{"formula": "amorphous In-Ga-Zn oxide (In:Ga:Zn = 2:1:3)", "case": "In atom (bonded to 6 O at 2.12 to 2.30 Å) (the higher in coupling of 2 such), defect-free, quenched sample 3", "xc": "LAK on r2SCAN geometries", "remark": "such values missed their lab check, which had only other elements; a learned potential made the glass", "¹¹⁵In quadrupolar coupling constant C_Q [MHz]": 220}
{"formula": "an O vacancy near the interface of Hf0.5Zr0.5O2/SiO2 on Si(001)", "case": "0.1 Å into the amorphous SiO2 from interface 2, the first interface of SiO2 with Hf0.5Zr0.5O2, at a site bonded to 1 Hf + 1 Si + 1 Zr", "xc": "HSE", "remark": "one site in one model; this method missed its lab check", "isotropic part of the 91Zr hyperfine tensor at the atom with the largest spin, charge state +1 [MHz]": -304.3}
{"formula": "Al(Me-amd)(CH₃)₂(ads) → Al(CH₃)₂(ads) + Me-amd(ads) on Al-terminated NiAl(100)", "case": "Me-amd: N,N'-dimethylacetamidinate", "xc": "harmonic transition-state theory on RPBE//rev-vdW-DF2", "remark": "the barrier may be far too high, as the path may not begin at the reactant's lowest pose", "lg(k_fwd/s⁻¹) at 200 °C": 10.5, "lg(k_fwd/s⁻¹) at 300 °C": 11.2, "lg(k_fwd/s⁻¹) at 400 °C": 11.6, "log10 of the reverse rate constant in s⁻¹ at 300 °C, per site at unit coverages": 7.4, "base-10 logarithm of the reactive sticking coefficient at 300 °C": -2.0}
{"formula": "gaseous SnH3(OSiMe3)", "case": "name: trihydrido(trimethylsiloxo)tin", "xc": "CCSD(T)//ωB97X-D3(BJ)", "remark": "not checked against measurements", "IE_v [eV]": 9.92, "adiabatic ionization energy [eV]": 8.96, "adiabatic electron affinity [eV]": 0.13, "vertical detachment energy of the anion [eV]": 1.88}
{"formula": "elementary step CCHCHCO* + * → CHCHC* + CO* on Ir(100)", "xc": "r2SCAN+rVV10//rev-vdW-DF2", "remark": "not checked against measurements", "ΔE_rxn (species adsorbed separately) [eV]": -0.83}
{"formula": "F-doped amorphous In-Ga-O (one F_O, In:Ga = 1:1)", "xc": "DD-PBE0", "remark": "a learned potential made the glass; not checked against measurements; the sites that gave a value needn't be typical", "standard deviation over sites of the Fermi level, counted upwards from the conduction band minimum, at which the ion takes two electrons and parts into a neutral O vacancy and a distant ion (charge +1) [eV]": 0.23}
{"formula": "aqueous [TaO(C2O4)(OH)3]²⁻", "case": "distorted octahedral, singlet, ligand bound by 2 carboxyl O; ligand, in any protonation state: oxalate", "xc": "ωB97M-V/SMD//B3LYP-D4 with no outer waters", "WBI_min(Ta–O_carboxyl)": 0.27, "maximum Ta–O(carboxyl) Wiberg bond index (WBI)": 0.40, "Ta–oxo Wiberg bond index": 1.61, "lowest Ta–hydroxide bond order (Wiberg)": 0.74, "largest Ta–O(hydroxo) Wiberg bond index": 0.76}
{"formula": "pristine GaP(110)", "case": "reaction In(CH3)3(g) → In(CH3)2* + CH3* (dissociative adsorption; In(CH3)2 goes to the P atom and CH3 to the Ga atom) at two bonded surface atoms (bare Ga and bare P), 1.25 nm² cell", "xc": "r2SCAN+rVV10", "surface-normal dipole change per cell (outward positive), from the surface before the step to the adsorbed products [e Å]": 0.42}
{"formula": "tetragonal germanium(IV) oxide", "sg": "P4₂/mnm", "case": "cleavage along the (100) plane, rutile-type structure, cut between atomic planes 0.50 Å apart, with O outermost on both sides", "xc": "r²SCAN", "dangling-bond density of the as-cut surface [per nm²]": 15.7, "longitudinal modulus along the plane normal [GPa]": 319}
{"formula": "m-phase Hf₀.₅Zr₀.₅O₂ (P21/c) containing gallium at 3.12% and phosphorus at 3.12% of all cations", "case": "stress-free, one quasi-random Hf15Zr15GaPO64 cell", "xc": "GGA-PBEsol", "remark": "not checked against measurements", "theoretical energy band gap (counting any defect levels) [eV]": 3.69}
{"formula": "cubic diamond (carbon)", "case": "complex formed by a substitutional Be atom and a H interstitial defect (Be_C–Hᵢ), charge 0, spin 1/2, about Cs symmetry, nucleus: C with 4 C at 1.50 to 1.56 Å, 1.5 Å from the atom with the most spin", "xc": "r2SCAN on HSE06 geometries", "remark": "probably depends on the cell's size; in a test radical the isotropic part was over 25% off the all-electron value", "¹³C isotropic hyperfine parameter a_iso [MHz]": -6.00, "dipolar ¹³C hyperfine coupling constant T (A∥ = a_iso + 2T) [MHz]": 2.32}
{"formula": "amorphous ternary oxide containing gallium and zinc in a mole ratio of 1 to 5", "case": "O atom (bonded to 1 Ga and 2 Zn; 2.98 Å from the defect) at an O vacancy holding one H (charge -1; as H on metal; the missing O was bonded to 1 Ga and 3 Zn; nearest metals Ga at 1.6 Å, Zn at 1.8 Å, Zn at 2.1 Å, Zn at 2.7 Å and Ga at 3.2 Å)", "xc": "r²SCAN", "remark": "such values missed their lab check; a learned potential made the glass; metals trap two of the electrons, and in HSE06 such forms are almost never as stable as charge +1", "¹⁷O quadrupole coupling constant (C_Q) [MHz]": 4.81, "η (EFG)": 0.41}
{"formula": "amorphous ternary oxide containing gallium and zinc in a mole ratio of 2 to 1", "case": "H atom (neighbours Ga at 1.59 Å (which has 4 O); nearest O at 2.40 and 2.53 Å) at interstitial H (charge -1; as H on metal; nearest metals Ga at 1.6 Å, Ga at 2.5 Å, Zn at 2.6 Å, Ga at 2.9 Å and Ga at 3.1 Å)", "xc": "r²SCAN", "remark": "such values missed their lab check, which had only other elements; a learned potential made the glass; usually not the lowest form at this charge", "nuclear quadrupole coupling constant C_Q of ²H [MHz]": 0.064, "η (EFG)": 0.08}
{"formula": "an O vacancy with added NH near the interface of amorphous La2O3 on amorphous SiO2", "case": "1.8 Å into the amorphous La2O3 from interface 1", "xc": "TASK", "remark": "one site in one model; a metastable level in HSE06; the passivant doesn't stay bonded at the defect; includes a wider rearrangement of the stack; an unsure charge correction; the same calculation in HSE06 missed its lab check", "trap energy ET − EV for the +6/+5 transition, with respect to the a-La₂O₃ valence band [eV]": 1.89, "trap energy ET − EV for the +4/+3 transition, with respect to the a-La₂O₃ valence band [eV]": 1.97, "trap energy ET − EV for the +3/+2 transition, with respect to the a-La₂O₃ valence band [eV]": 1.47, "trap energy ET − EV for the +2/+1 transition, with respect to the a-La₂O₃ valence band [eV]": 2.25}
{"formula": "Sb-doped ZnTe (F-43m, 2.8×10²⁰ cm⁻³, 1.56% of Te sites substituted)", "case": "periodic array of neutral dopants, at the undoped r2SCAN+rVV10 lattice, no spin-orbit coupling", "xc": "TASK on r2SCAN geometries", "remark": "not checked against measurements; its carriers are neither clearly free nor bound", "energy of the L-point electron valley measured from the conduction-band edge, without doping [eV]": 0.262, "dopant-induced change in the L-valley offset from the conduction band edge [eV]": -0.006}
{"formula": "the reaction SiBr2* → SiBr* + Br* on Si-terminated ZrSi2(021) (axes c < a < b)", "xc": "RPBE//rev-vdW-DF2", "remark": "not checked against measurements", "ΔE_rxn (species adsorbed separately) [eV]": -0.91}
{"formula": "bixbyite yttrium sesquioxide", "case": "Al at the Y position (Al_Y), charge +1, C1 but nearly C2 symmetry, local vibrational mode: the only one, mainly a stretch of O-Al", "xc": "RPBE at r2SCAN's lattice", "remark": "its lab check passed, but had no case like this; may lie within the host's longitudinal optical band", "ω_harm [cm^-1]": 614}
{"formula": "hydroxylated α-Al2O3(0001), with 15.3 bridging OH per nm²", "case": "N atom (in a molecule with no bond to the surface; bonded to 2 C and Mo; one of 2 alike) of intact adsorbed Mo(NtBu)2(NMe2)2, coverage 0.73 per nm²", "xc": "r2SCAN ΔSCF on r2SCAN+rVV10 geometries", "remark": "not checked against measurements", "N 1s binding energy shift with respect to N bonded to 2 C and Mo in vapour-phase Mo(NtBu)2(NMe2)2 [eV]": -0.66, "initial-state part of the N 1s shift (relative to N bonded to 2 C and Mo in gaseous Mo(NtBu)2(NMe2)2) [eV]": 0.05, "final-state (screening) part of the N 1s shift (relative to N bonded to 2 C and Mo in gaseous Mo(NtBu)2(NMe2)2) [eV]": -0.71}
{"formula": "monoclinic HfO2", "sg": "P21/c", "case": "Lu on Hf's site next to Lu on Hf's site, charge -1, spin 1/2, about C1 symmetry, nucleus: O with 2 Hf at 2.00 to 2.12 Å and 1 Lu at 2.15 Å, 2.85 Å from the atom with the most spin", "xc": "r2SCAN on HSE06 geometries", "remark": "this charge is never the stable one", "¹⁷O quadrupolar coupling constant CQ [MHz]": -1.27, "spin density integrated over the atom's Voronoi cell [electrons]": 0.050}
{"formula": "aluminium nitride", "sg": "P6₃mc", "case": "ordered alloy with Bi substituting for 1 of 8 N atoms, wurtzite structure, neutral Al8N7Bi cell of symmetry P3m1", "xc": "RPBE", "average lattice constant a (per host unit cell) [Å]": 3.318, "mean cell parameter c, normalised to the host cell [Å]": 5.336}
{"formula": "orthorhombic HfO₂(100)/amorphous SiO₂ stack", "case": "interstitial H (charge +1; 1.4 Å into the amorphous SiO2 from the interface; nearest its centre are H at 0.0 Å, O at 1.0 Å and O at 2.1 Å) in a stack", "xc": "PBEsol on HSE06 geometries", "remark": "atoms' shifts narrowly missed their lab check; one small model of the interface", "defect-induced O 1s core-level binding-energy shift without final-state effects, for an individual atom 1.0 Å from the defect centre [eV]": 2.52, "defect-induced O 1s core-level binding-energy shift without final-state effects, for an individual atom 2.1 Å from the defect centre [eV]": 0.76, "defect-induced Si 2p core-level binding-energy shift without final-state effects, for an individual atom 2.3 Å from the defect centre [eV]": 1.13, "defect-induced O 1s core-level binding-energy shift without final-state effects, for an individual atom 2.6 Å from the defect centre [eV]": 0.48, "defect-induced O 1s core-level binding-energy shift without final-state effects, for an individual atom 2.7 Å from the defect centre [eV]": 0.38, "defect-induced O 1s core-level binding-energy shift without final-state effects, for an individual atom 2.8 Å from the defect centre [eV]": 0.28}
{"formula": "antipolar Pbca phase of Hf₀.₅Zr₀.₅O₂ with Y and W substituted on 12.5% and 6.25% of the cation sites, respectively", "case": "stress-free, one quasi-random Hf13Zr13Y4W2O64 cell", "xc": "r2SCAN+rVV10", "mean atomic charge of Y from Bader analysis [e]": 2.25, "mean atomic charge of Hf from Bader analysis [e]": 2.73, "mean atomic charge of Zr from Bader analysis [e]": 2.69, "mean atomic charge of W from Bader analysis [e]": 3.13, "mean atomic charge of O from Bader analysis [e]": -1.34}
{"formula": "an extra Mo atom in amorphous Ta3N5", "case": "mean over cells' lowest sites", "xc": "r²SCAN", "remark": "not checked against measurements; a learned potential made the glass; charge or spin leaves the guest in some cells; a charge between them is left out, as it didn't stay on the guest", "(0/2+) CTL above the VBM [eV]": 1.43}
{"formula": "substrate-free Hf₀.₅Zr₀.₅O₂ film 6 cation layers thick, cut parallel to the (101) plane of the tetragonal P42/nmc crystal", "case": "indexed on a 3.6 × 3.6 × 5.2 Å cell, Hf and Zr in alternate planes, bare, doped with 2 Lu for Hf and 1 O vacancy per 45 Å² cell, dopants in the outermost cation layer", "xc": "one-shot HSE06 on r2SCAN+rVV10 orbitals and geometries", "remark": "the same calculation in r2SCAN+rVV10 missed its lab check; the doped film is only metastable; the doped film is only metastable with the dopants in the middle; includes a rearrangement of a face with the dopants in the middle", "Lu segregation energy relative to the film centre, negative when favourable [eV per Lu]": -0.450}